(0001)-oriented β-Si<sub>3</sub>N<sub>4</sub> functionalized with OH (6.0 nm⁻²) and NH (6.0 nm⁻²), ordered monolayer of the silanetriol C6H8O3Si (O-H* + R-Si(OH)3 → O-Si(OH)2R* + H2O, R = phenyl), grafting density 2 molecules/nm², 1 per simulation cell / BEEF-vdW on rev-vdW-DF2 geometries (remark: not checked against measurements; the silanes aren't cross-linked) / reaction energy per molecule relative to the uncoated surface and gas-phase molecules (negative = favorable) -0.94 eV